r2SCAN+rVV10 run on C13H13AgN6O4 [P-1] finished: field gradient Vzz (Ag) = 13.9 ×10²¹ V/m², field gradient's asymmetry (Ag) = 0.81